Q: What does a mean-field microkinetic model on rev-vdW-DF2 (worse than guessing on published processes) give for thermal ALD of ruthenium on Ru(0001) with RuH₂(PF₃)₄ as the precursor, followed by O₂ and then NH₃ (doses: 10 Pa for 2 s then 100 Pa for 10 s then 100 Pa for 10 s, with 5 s purges) (remark: this model missed its lab check; no growth of Ru, with solid RuO2 favoured; that may be false, as this functional puts deposition too far uphill; a gap in growth may be false, as a full layer can jam in the model)?
A: The net growth per cycle (GPC) of Ru at 300 °C is 0.00 atoms/nm² and the net growth per cycle (GPC) of Ru at 400 °C is 0.00 atoms/nm².